First-principles data

## Y₃Cu₅ (Cmcm)
DFT-r2SCAN results
modulus of rigidity: 18 GPa
Young's modulus (Y): 50 GPa

## Li₃Ba₄ZrSi₄ (P4̄2m)
r2SCAN+rVV10 results
enthalpy of formation: -0.4 eV/atom